Calculated properties

PbSn5Te6 (010) surface in C2/m, 13.4 Å thin film by SCAN+rVV10 => calculated electronic band gap 0.53 eV